- gas-phase dissociative ionization e⁻ + Fe(iPr-amd)2 → Fe(iPr-amd)⁺ + iPr-amd + 2 e⁻, iPr-amd: N,N'-diisopropylacetamidinato: ωB97M-V//ωB97X-D3(BJ) (remark: not checked against measurements) thermochemical threshold energy at 0 K 10.03 eV
- an As dangling bond (backed by three Ga) with added OH near the interface of HfO2 on GaAs(110), 1.1 Å into the GaAs from interface 2, the lower (110) face of GaAs against HfO2: r2SCAN (remark: one site in one model; shallow levels aren't counted; a lower structure may be missing; the passivant doesn't stay bonded at the defect; the defect moves or rebonds away from this site; its depth differs with its charge) stable charge with the Fermi level at the VBM of GaAs -1 e, stable charge with the Fermi level at the CBM of GaAs -2 e
- indium zinc oxide (amorphous, 1 In per 2 Zn), O atom (bonded to 1 In and 3 Zn; 2.78 Å from the defect) at interstitial H (charge -1; as H on metal; nearest metals In at 1.8 Å, Zn at 1.9 Å, Zn at 2.1 Å, In at 2.9 Å and In at 2.9 Å): LAK on r²SCAN geometries (remark: such values missed their lab check; a learned potential made the glass; usually not the lowest form at this charge) quadrupole coupling C_Q of ¹⁷O 4.26 MHz
- α-cristobalite SiO2(101) with a single-silanol density of 4.9 nm⁻², band of the antisymmetric O-C stretch of CH bonded to two O (one mode per cell) at the reacting site after the step O-HfCl3* + HCOOH → O-HfCl2(O2CH)* + HCl (earlier: HfCl4 binds at O-H and loses Cl as HCl), cell covering 1.6 square nanometres: r²SCAN+rVV10 (remark: not checked against measurements; the product may have lower forms) infrared intensity (per cell, field normal to the surface) 77 km/mol
- homogeneous gas reaction WOF4 + SiF2 → WO(SiF3)F3 (bond insertion): PW6B95-D3(BJ)//ωB97X-D3(BJ) (remark: the same calculation in ωB97M-V missed its lab check on activation energies) activation enthalpy at 298 K (from separated reactants, singlet path) -9.1 kJ/mol
- reaction Co(Me-amd)2* → Co(CH3NC(CH3)NCH2)(Me-amd)* + H* on Co/Si-terminated CoSi(100) precovered with 5.1 CH3 per nm², 1.56 nm² cell, Me-amd: N,N'-dimethylacetamidinate: RPBE//rev-vdW-DF2 (remark: the clean surface was searched harder than the layer; it binds differently on the clean surface) energy of the transition state less that on the clean surface, both relative to the gas 3.18 eV
- hydroxylated m-HfO2(-111) with 2.3 terminal OH, 2.3 bridging OH and 2.3 H2O per nm², N atom (in C6H18N3Zr; bonded to 2 C and Zr; one of 2 alike) of the adsorbed product of the step O-H* + Zr(NMe2)4 → O-Zr(NMe2)3* + HNMe2, adsorbate coverage of 0.76 per nm²: HSE06 ΔSCF on r²SCAN+rVV10 geometries (remark: its lab check passed, but had no case like this; the product may have lower forms) core-level N 1s binding energy (from the vacuum level of the adsorbate-free surface, calibrated to one measured line) 402.56 eV
- (-111) surface of β-ZrF4, reaction Zr(NMe2)4* → Zr vacancy + Zr(NMe2)4(g) at a top Zr atom (originally bonded to 6 F), simulation cell with a 1.80 nm² cross-section parallel to the surface: r²SCAN+rVV10 (remark: not checked against measurements; a state may be metastable) desorption energy of the etch product 2.78 eV
- tetragonal perovskite lead(II) titanate, Mn at the Pb position (Mn_Pb), using elemental reference phases for the atomic chemical potentials: rev-vdW-DF2 with HSE06 band edges (remark: not checked against measurements) formation energy with Fermi level in mid gap -0.15 eV, most stable charge with Fermi level in mid gap 1 e
- Si3Ge (P-4m2) doped with tin to 3.8×10²⁰ cm⁻³ (1.04% of the silicon sites), ordered alloy, periodic neutral dopants, site beside 2 Si and 2 Ge, undoped r2SCAN lattice, site symmetry mm2, no SOC: LAK on r²SCAN geometries (remark: not checked against measurements; another form is close in energy, and other methods may prefer it) shift of the valence band edge on doping (aligned at the host's cores) 0.024 eV, spectral weight kept by the valence band edge 98 %, share of the valence band edge on Sn 2.5 %, shift of the conduction band edge on doping (aligned at the host's cores) -0.001 eV, spectral weight kept by the conduction band edge 99 %, share of the conduction band edge on Sn 0.8 %
- the reactant complex of the gas-phase abstraction Co(acac)2 + Cl → Co(CH3C(O)CHC(CH2)O)(acac) + HCl, quintet; acac: acetylacetonate: ωB97M-V//ωB97X-D3(BJ) (remark: not checked against measurements) enthalpy at 298 K relative to the separated reactants -109.9 kJ/mol
- bare Mo(110), band of the bend of CH bonded to two C and two Mo (mixed with the C-C stretch of CH bonded to two C and two Mo; the 6th highest in wavenumber of 7 such; 4 modes per cell) at the reacting site before the step C5H5* + H* → CpH (earlier: CpH dissociates at a bond to H), 1.1 nm² cell: PBEsol (remark: not checked against measurements) infrared intensity (per cell, field normal to the surface) 1.1 km/mol
- indium zinc oxide (amorphous, 1 In per 5 Zn), Zn atom (bonded to 4 O and 1 H; to 5 O without the defect; 2.19 Å from the defect) at interstitial H (charge -1; as H on metal; nearest metals Zn at 1.6 Å, In at 1.9 Å, Zn at 2.2 Å, Zn at 3.1 Å and In at 3.2 Å): r2SCAN (remark: not checked against measurements; a learned potential made the glass; usually not the lowest form at this charge; includes a lasting rearrangement of the glass; without the cell's charged background, about 0.2 eV higher per unit of positive charge; with the core hole its sign may differ) initial-state Zn 1s binding-energy shift (relative to its element's mean in the defect-free film) 0.30 eV, initial-state Zn 1s binding-energy shift (relative to the same atom without the defect) 0.34 eV
- FeCl2(10-14), reaction Fe* + 2 Cl* + HI(g) → Fe vacancy + FeClI(g) + HCl(g) at a top Fe atom (originally bonded to 5 Cl), 1.50 nm² cell: RPBE//r²SCAN+rVV10 (remark: r2SCAN+rVV10 missed its lab check on which materials etch; includes a rearrangement of the surface; its electronic state is in doubt; the vacancy's form may be peculiar to r2SCAN+rVV10) overall reaction energy per atom removed 0.08 eV
- indium zinc oxide (amorphous, 1 In per 3 Zn), O atom (bonded to 2 In and 2 Zn; 3.39 Å from the defect) at an O vacancy (charge 0; the missing O was bonded to 2 In and 2 Zn; nearest metals In at 1.5 Å, In at 2.0 Å, Zn at 2.5 Å, Zn at 2.9 Å and Zn at 3.0 Å): r2SCAN (remark: not checked against measurements; a learned potential made the glass; includes a lasting rearrangement of the glass; with the core hole its sign may differ) initial-state O 1s binding-energy shift (relative to its element's mean in the defect-free film) 0.43 eV, initial-state O 1s binding-energy shift (relative to the same atom without the defect) 0.00 eV
- V_Ge near the fully strained Si0.5Ge0.5/Si(001) heterointerface, at a depth of 7.7 Å in the Si0.5Ge0.5 from interface 1, with 3 Ge + 1 Si as nearest neighbors: HSE06 (remark: one site in one model; a nearby site is lower; a lower state of another sort isn't counted; this method missed its lab check) effective correlation energy U (charge 0) 0.67 eV
- wurtzite-structure ZnO with 25% of its cation sites occupied by Co, σ = 0, single SQS configuration, Zn36Co12O48: LDA (remark: not checked against measurements; an electronic state is unsure) lattice constant a 3.169 Å, lattice constant c 5.146 Å
- Ge–Ge bond cleavage by water in the Ge cluster model GeH2(GeH3)-GeH3 in the aqueous phase, no explicit water beyond the model, etchant concentration 1 mol·L⁻¹, direct mechanism, no adduct formed: ωB97M-V/SMD//B3LYP-D4 (remark: this method missed its lab check) electronic energy of the reactant complex relative to the separated reactants -11.4 kJ/mol, electronic energy of the transition state relative to the separated reactants (Ge-O forms, Ge-Ge breaks and H transfer) 171.0 kJ/mol, electronic energy of the product complex relative to the separated reactants 14.6 kJ/mol
- Ru on the Cu site at the CSL interface between Al-terminated θ-CuAl2(001) and N-terminated TaN(0001) in the WC structure, 1 solute per 1.08 nm², 3:15 surface unit cell match, twist angle 15°, TaN strain 0.1% and -3.7%: r2SCAN (remark: not checked against measurements; an idealized interface, with no sites tried inside the TaN) segregation energy from a substitutional site in bulk CuAl2 (negative if bound) (most stable site) -0.35 eV
- TaSi2 in P6222, dissolved Sc, rich limits set by the pure elements or spontaneous vacancies, ignoring other compounds: optB86b-vdW on r²SCAN geometries (remark: the same calculation in r2SCAN missed its lab check; this route is in doubt) equilibrium activation energy of diffusion by Ta vacancies, from its most stable site (Ta-rich) 8.52 eV, equilibrium activation energy of diffusion by Ta vacancies, from its most stable site (Si-rich) 7.16 eV
- SiH2I2 adsorbed on bare TiN(111), ending in Ti, coverage 1.08 per nm², reacted: split into SiH (on Ti), H (on Ti) and 2 × I (on Ti), 1 Si-H and 2 I-Si bonds opened: r²SCAN+rVV10 (remark: this method missed its lab check; the program warned about an electronic state; may include a change of the slab's magnetic state; the slab's magnetism is unchecked; the slab's magnetism is probably much exaggerated) reactive adsorption energy from the gas (negative if exothermic) -8.07 eV
- HF-induced Si–O scission of Si(OH)3-OSi(NH2)3 (SiON cluster model) in water, 3 additional explicit water molecules, 1 M etchant, associative mechanism: LC-ωPBE-D3(BJ)/SMD//B3LYP-D4 (remark: this method missed its lab check; the change with temperature is unreliable) log10 of the Eyring rate per bond in s⁻¹ (80 °C, 1 mol/L of etchant) 5.4
- gas-phase ion-pair formation e⁻ + SbCl2(OiPr) → SbCl2⁻ + OiPr⁺ (rearranged) + e⁻: r²SCAN-D4//ωB97X-D3(BJ) (remark: not checked against measurements; a ground state's spin is unsure) thermochemical threshold energy at 0 K 6.98 eV
- interstitial O at the Σ3 (112)[1-10] symmetric tilt grain boundary in L12 Al3Sc, 1.22 solute atoms per nm²: PBEsol + Landauer transport (remark: the same calculation in r2SCAN missed its lab check on pure metals' clean boundaries; may not be converged) specific resistance added to the clean boundary's 0.020 fΩ m², specific resistance 1.76 fΩ m², mean electron reflection probability 49.8 %, Landauer conductance per area 0.2833 ×10¹⁵ S/m²
- rutile tin(IV) oxide in P42/mnm, In–In defect pair (In_Sn–In_Sn), charge -1, spin 1/2, about Cs symmetry, nucleus: In with 6 O at 2.09 to 2.25 Å, part of the defect, 2.25 Å from the atom with the most spin: r²SCAN on HSE06 geometries quadrupole coupling eQVzz/h of ¹¹⁵In 132 MHz, net spin on the atom (in its Voronoi cell) -0.005 electrons
- β-Si3N4(0001) with 6.0 NH2 and 6.0 NH per nm², band of the skeletal bend at CH bonded to two C (the 2nd highest in wavenumber of 3 such; one mode per cell) at the reacting site after the step N-H* + SiPh(OMe)3 → N-SiPh(OMe)2* + MeOH, 1.5 nm² cell: PBEsol (remark: not checked against measurements; the product may have lower forms) infrared intensity (per cell, field normal to the surface) 0.0 km/mol
- C-doped GaP (F-43m, 3.9×10²⁰ cm⁻³, 1.56% of P sites substituted), periodic dopants in charge state q = 0, undoped lattice parameters from r2SCAN, w/o SOC: r2SCAN (remark: not checked against measurements) dopant scattering potential for holes (rms matrix element times cell volume, between states 0.50 Å⁻¹ apart and 0.20 eV from the band edge) 14 eV Å³
- stibnite Sb2S3 in Pnma, In on Sb's site, on the 4c site with 5 S neighbours at a mean 2.70 Å: DD-RSH-CAM transition level above valence band (0/-2) 1.47 eV, transition level below conduction band (0/-2) 0.34 eV
- niobium disilicide in P6222, lithium impurity atoms dissolved, chemical-potential range limited by precipitation of the pure elements or by vacancies forming spontaneously, without other compounds as competing phases: r2SCAN (remark: not checked against measurements) equilibrium activation energy of diffusion as an interstitial, from its most stable site (Nb-rich) 3.13 eV, equilibrium activation energy of diffusion as an interstitial, from its most stable site (Si-rich) 2.42 eV
- germanium, Ga–vacancy pair (Ga_Ge–V_Ge), at the measured lattice, charge -2, spin 1/2, about Cs symmetry, nucleus: Ga with 3 Ge at 2.43 Å, part of the defect, 3.73 Å from the atom with the most spin: DD-PBE0 on HSE06 geometries (remark: probably depends on the cell's size; sensitive to the k-mesh) net spin on the atom (in its Voronoi cell) 0.003 electrons
- C in Fd-3m, Sn on C's site next to a vacancy of C, net spin 1 μB at charge +1 and 2 μB at charge 0: r2SCAN (remark: from an extrapolated curve; such barriers missed their lab check, and real ones can be far lower) classical capture barrier from the configuration-coordinate curves (hole capture at charge 0) 1.79 eV, Marcus capture barrier (hole capture at charge 0) 1.69 eV
- Pt/Au(111) (single adatom): transition-state theory on PBEsol with r²SCAN+rVV10's prefactor (remark: the same calculation in r2SCAN+rVV10 missed its lab check on barriers) rate per path of hopping in the easiest direction (25 °C) 2.7e+09 s⁻¹, rate per path of hopping in the easiest direction (100 °C) 1e+10 s⁻¹, rate per path of hopping in the easiest direction (250 °C) 4.9e+10 s⁻¹